Compound, Case, Method, Remark, Arrhenius activation energy for molecular desorption (250 °C) [eV], "log10[k_des,mol (s⁻¹)] at 150 °C", "log10[k_des,mol (s⁻¹)] at 250 °C"
amorphous SiO₂ with 4.1 OH/nm², "bis(ethylcyclopentadienyl)ruthenium adsorbed on a full inhibitor layer of HCOOH (bound by HCOOH + OH* → CHO2* + H2O; 4.1 per nm²), in-plane cell area 1.45 nm²", transition-state theory on rev-vdW-DF2//r2SCAN+rVV10, not checked against measurements; one patch of a glass that a learned potential made; the slab has a lower form; with estimated vibrations, 0.61, 10.9, 12.4